Simulation summary

crystal & symmetry & functional & result \\
\hline
orthorhombic La$_{6}$Ga$_{2}$Al & Immm & DFT-r2SCAN & ΔE$_{f}$ -0.39 eV atom⁻¹ \\
monoclinic PbAl$_{2}$Cl$_{8}$ & C2/c & r²SCAN+rVV10 & electron effective mass at 2° from the c axis 1.6 m0; electron mass in a direction 2° away from the perpendicular to the b–c plane 3.3 m0; m$_{e}$* along b 5.0 m0 \\
monoclinic Ni$_{2}$CoSi & P2$_{1}$/m & DFT-r2SCAN & paramagnetic Curie temperature θ$_{p}$ 133 K \\
monoclinic Ag$_{2}$Zn$_{5}$Ga$_{5}$ & C2/m & DFT-r2SCAN & ρλ along the worst axis 18.0 ×10⁻¹⁶ Ω m² \\
Na3SbS4 & I-43m & r²SCAN with spin–orbit coupling & spin-orbit split-off energy 0.044 eV; spin splitting ΔE$_{VB}$ 0.00 meV; spin-splitting energy ΔE (CB) 0.00 meV \\
Sc3AuC & Imma & DFT-r2SCAN & CIELAB lightness L* 72; color coordinate a* -4; CIELAB yellow-blue coordinate b* 1; CIELAB chroma C* 4 \\
PdIn2Sn2 & I41/amd & DFT-r2SCAN & partial DOS of Pd 4d states at E$_{F}$ per eV and Pd atom 0.22; partial DOS of In 5s states at E$_{F}$ per eV and In atom 0.16; partial DOS of In 5p states at E$_{F}$ per eV and In atom 0.31; partial DOS of Sn 5s states at E$_{F}$ per eV and Sn atom 0.12; partial DOS of Sn 5p states at E$_{F}$ per eV and Sn atom 0.37 \\
monoclinic Ba$_{2}$Pt$_{6}$SnP & C2/m & DFT-r2SCAN & absorption cross section per unit volume of a small sphere in water from 400 to 700 nm 18 μm²/μm³; absorption cross section per unit volume of a small sphere in water from 700 to 1350 nm 6.1 μm²/μm³ \\